| Formula | Symmetry | System | Theory | Result |
|---|---|---|---|---|
| Y2RhSi2 | - | slab model of the (100) surface, around 13 Å in thickness, indices relative to the ordered structure's axes, outermost Y exchanged for Sc | r2SCAN | work function Φ 3.82 eV |
| triclinic MoW5Fe2S8 | P1 | - | MACE-MPA-0 (machine-learned potential) | K0 95 GPa |
| rhombohedral RbLi2BiCl6 | R-3 | - | B1WC | calculated width of the largest electronic gap close to EF 4.855 eV; calculated E_LUMO − E_HOMO 4.855 eV |
| orthorhombic Ca2Ag5Zn5 | Pmmm | Sr-on-Ca substitution (next to 10 Ag and 8 Zn), site fraction 1/4 | vdW-DF-C09 | average DOS within approximately ±0.4 eV of the Fermi level 0.419 states/eV per atom |
| cubic ThPt4Ge12 | Im-3 | Au-on-Pt substitution, site fraction 1/8 | PBEsol | ΔE_sub 0.98 eV |
| orthorhombic BaCaCdSb2 | Cmc21 | (100)-oriented surface, 4.7 Å thick film | HSE06 | average nearest-neighbour interatomic distance 2.996 Å; vertical distance between the film's topmost and bottommost nuclei 2.690 Å; minimum interatomic distance 2.871 Å |
| CrPdP | - | slab model of the (10-10) surface, ≈11 Å thick, Cr → W substitution at the outermost Cr sites | v2-sregTM | average DOS within approximately ±0.2 eV of the Fermi level 0.541 states/eV per atom; near-EF spin polarization 16.95 %; maximum local spin moment 3.063 μ_B |
| rhombohedral MgCdHg3S5 | R3m | - | PBEsol | calculated minimum vertical band gap 0.151 eV |